DFT results

| crystal | symmetry | functional | result |
|---|---|---|---|
| thulium(III) telluride (Tm₂Te₃) | Fddd | r2SCAN+rVV10 | cell volume per atom 33.0 Å3/atom |
| CaFeTeO6 | P312 | r2SCAN+U | iron site moment 3.39 Bohr magnetons |